DFT results

Q: What does PBE+U give for monoclinic Y$_{4}$MnO$_{7}$ in No. 12?
A: The largest atomic spin magnetic moment is 4.470 μB.

Task: estimate the GW (G0W0@PBE) result for fluorite-type strontium chloride in No. 225 ((001) biaxial strain, ε = +1%).
Answer: computed minimum direct band gap 7.881 eV
When unstrained SrCl2 (Fm-3m) is measured, the band gap is 7.5 eV.

Task: estimate the vdW-DF result for PbZrO3 in Amm2.
Answer: computed minimum direct band gap 3.063 eV

Task: estimate the RPBE result for monoclinic CSi$_{2}$ in No. 8.
Answer: computed band-gap energy 0.00 eV